Calculated properties

Q: What does DFT (r2SCAN) give for NiCuSn$_{4}$ (P4/mmm) (under +3.6% shear between [110] and [001])?
A: The density of states N(E) averaged over approximately E$_{F}$ ± 0.2 eV is 0.355 states/eV per atom and the shear stress σ$_{s}$ is 0.872 GPa.

Q: What does hybrid DFT (HSE06) give for CaBi$_{2}$O$_{6}$ (P$\bar{3}$1m) ((0001) plane strained biaxially by -1%)?
A: The calculated E$_{g}$ is 3.0 eV.